Simulation summary

compound & case & functional & remark & atomic layer deposition window, upper temperature (scanned 50–400 °C) [°C] \\
\hline
thermal ALD of ruthenium on Ru(10-15) from Ru(N,N'-dimethylacetamidinate)2(CO)$_2$ with O$_2$ then H$_2$ as co-reactants & doses: 10 Pa for 2 s then 100 Pa for 10 s then 100 Pa for 10 s, with 5 s purges, Me-amd: N,N'-dimethylacetamidinate & a mean-field microkinetic model on r2SCAN+rVV10//rev-vdW-DF2 (worse than guessing on published processes) & this model missed its lab check; every site acts as a step edge in the model; the precursor already loosens a ligand as it lands; the model has no sink for the precursor's carbon, so any that stays limits growth; no sign that the precursor is stable & 400 \\